DFT results

Formula & Symmetry & Theory & Magnetic moment [μB/atom] \\
\hline
manganese metavanadate (MnV2O6) & P42/mnm & r2SCAN+U & 0.56 \\